Simulation summary

| compound | symmetry | method | average distance d_avg from Ga to the 3 nearest atoms [Å] | average distance d_avg from In to the 3 nearest atoms [Å] |
|---|---|---|---|---|
| GaInCoY2 | Cm | GGA-PBEsol | 2.635 | 2.745 |